Compound & Symmetry & System & Theory & Result \\
\hline
A-site-ordered perovskite DyCu3Fe4O12 & - & T = 600 K & r2SCAN+U & median phonon mean free path for heat conduction 1.8 nm; median group velocity v$_{g}$ of the heat carriers 2.9 km s⁻¹; median phonon lifetime (heat-carrying modes) 0.62 ps \\
Mo-Cr-Pt compound MoCr$_{2}$Pt$_{9}$ & P4/mmm & - & DFT (r2SCAN) & principal EFG component V$_{zz}$ at the Mo site -0.33 ×10²¹ V/m²; magnitude of the Mo quadrupole coupling constant 0.174 MHz; maximum molybdenum nuclear quadrupole resonance (NQR) frequency 0.052 MHz \\
Y$_{6}$AuP$_{2}$Se$_{3}$ & C2/m & - & DFT (r2SCAN) & principal EFG component V$_{zz}$ at the Au site 16.7 ×10²¹ V/m²; Au quadrupolar asymmetry parameter η$_{Q}$ 0.73; magnitude of the Au quadrupole coupling constant 221 MHz; maximum gold nuclear quadrupole resonance (NQR) frequency 120 MHz \\
Y-Co-Ir-Al compound Y$_{2}$CoIrAl & Imm2 & - & r2SCAN + SOC & orbital magnetic moment of yttrium with spins along the b axis -0.001 Bohr magnetons; orbital magnetic moment of iridium with spins along the b axis 0.025 Bohr magnetons; orbital magnetic moment of aluminum with spins along the b axis -0.005 Bohr magnetons; μ$_{orb}$ of Y (spins ∥ c) -0.002 Bohr magnetons \\